Crystal & Symmetry & Case & Method & Remark & Isotropic ²⁹Si hyperfine coupling a [MHz] & Axial ²⁹Si hyperfine coupling b (A∥ = a + 2b) [MHz] \\
\hline
diamond cubic Si & Fd-3m, cubic & interstitial O atom next to a substitutional Al impurity, charge 0, spin 1/2, about Cs symmetry, nucleus: Si with 4 Si at 2.35 to 2.36 Å, 3.64 Å from the atom with the most spin & DD-PBE0 on HSE06 geometries & this charge is never the stable one; probably depends on the cell's size; sensitive to the k-mesh; the isotropic part lacks core polarization & -15.0 & -6.11 \\
4H-SiC & - & P at the Si position next to F at the C position, 4H polytype, charge +1, spin 1/2, on the hexagonal site of Si and the quasi-cubic site of C, about C1 symmetry, nucleus: Si with 4 C at 1.88 to 1.90 Å, 2.96 Å from the atom with the most spin & r2SCAN on HSE06 geometries & the isotropic part lacks core polarization & -25.4 & -2.13 \\